{"formula": "monoclinic Ba2LaO6Ta", "sg": "No. 12", "xc": "GGA-PBEsol", "remark": "doubtful", "reciprocal of the direction-averaged inverse hole effective mass [m_0]": 1.443}
{"formula": "GeO2Pb", "case": "freestanding sheet", "xc": "r²SCAN", "reciprocal of the direction-averaged inverse hole effective mass [m_0]": 1.832}
{"formula": "bulk Janus 3R-MoSSe", "case": "+1% uniaxial strain along [11-20]", "xc": "PBE+D3(BJ)", "reciprocal of the direction-averaged inverse hole effective mass [m_0]": 0.742, "strain energy Es [meV per atom]": 1.003, "applied uniaxial stress (σ > 0 for tension) [GPa]": 1.852}
{"formula": "defect chalcopyrite CdGa2Se4", "case": "-2% biaxial strain in the (001) plane", "xc": "GGA-PBEsol", "reciprocal of the direction-averaged inverse hole effective mass [m_0]": 0.256, "strain energy Es [meV per atom]": 3.020, "avg. in-plane stress (+ = tension) [GPa]": -0.906}
{"formula": "rhombohedral BiCuF4", "sg": "No. 166", "xc": "MS2", "remark": "doubtful", "reciprocal of the direction-averaged inverse hole effective mass [m_0]": 6.232}
{"formula": "orthorhombic BGa2P3", "sg": "No. 44", "case": "at 10 GPa", "xc": "r²SCAN", "reciprocal of the direction-averaged inverse hole effective mass [m_0]": 0.253}
{"formula": "tetragonal ordered Ge2.5Si0.5N4", "sg": "No. 82", "case": "-1% biaxial strain in the (001) plane", "xc": "LAK", "remark": "doubtful", "reciprocal of the direction-averaged inverse hole effective mass [m_0]": 1.493}
{"formula": "rhombohedral La5O9Y", "sg": "No. 146", "case": "+3.6% biaxial strain in the (0001) plane", "xc": "GGA-PBEsol", "reciprocal of the direction-averaged inverse hole effective mass [m_0]": 2.056}